{"formula": "W₂MoS₄Se₂", "case": "isolated sheet, +1.5% biaxial strain in its plane", "xc": "GFN1-xTB (tight binding)", "computed band gap [eV]": 1.52}
{"formula": "Sr2TiPbO6", "sg": "P4/mmm", "xc": "PBEsol0", "computed band gap [eV]": 2.07}
{"formula": "WMoSe₂Te₂", "sg": "P3m1, No. 156", "case": "+2% biaxial strain in the (0001) plane, other dimensions held", "xc": "GW (G0W0@PBE)", "remark": "doubtful: the step to a band edge, which was taken from another method's bands, may not hold here", "computed band gap [eV]": 0.89}
{"formula": "Ag2CuAl", "sg": "P-6m2", "case": "at 4 GPa", "xc": "DFT-r2SCAN", "computed band gap [eV]": 0.00}
{"formula": "Rb2AuSbI6", "sg": "P4/mmm", "xc": "DFT-PBEsol", "computed band gap [eV]": 0.00}
{"formula": "CaPbHf₂O₆", "sg": "Amm2, No. 38", "case": "at 10 GPa", "xc": "HSE06@PBE", "computed band gap [eV]": 4.08}
{"formula": "ZrSn₂Te₆", "case": "isolated sheet", "xc": "DFT-HSE06", "computed band gap [eV]": 0.00}
{"formula": "HfCoNiSi₂", "sg": "P4₂/mmc, No. 131", "xc": "DFT-PBEsol", "computed band gap [eV]": 0.00}